Simulation summary

KSnAs (P63mc) by PBEsol -> formation energy -0.39 eV/atom
NbCo2Cu (P4/mmm, tetragonal) by MACE-MPA-0 (machine-learned potential) -> bulk modulus B0 223 GPa